{"compound": "monoclinic BaN", "space_group": "C2/m", "method": "r²SCAN+rVV10", "atomic volume [Å³ per atom]": 29}
{"compound": "trigonal ordered Cs0.5K0.5AuTe", "space_group": "P-3m1", "method": "r²SCAN+rVV10", "atomic volume [Å³ per atom]": 33}